## InAlN2 (indium aluminum nitride) [P3m1], -3.6% equibiaxial strain in (10-10)
PBE results
volume: 12.8 Å³/atom

## 2H-SnS2, at a pressure of 6 GPa
PBEsol+D3(BJ) results
volume: 19.1 Å³/atom